First-principles data

formula  space group  method  result
tetragonal Ca7LaCo8N8  P-4m2  DFT-r2SCAN  density 4.60 g/cm³; energy above competing phases 26 meV/atom; states at Fermi level 0.14 per eV per atom
monoclinic YSnVS5  Pm  r2SCAN+rVV10  density 4.18 g/cm³; energy above competing phases 61 meV/atom; cohesive energy 4.80 eV/atom; states at Fermi level 0.12 per eV per atom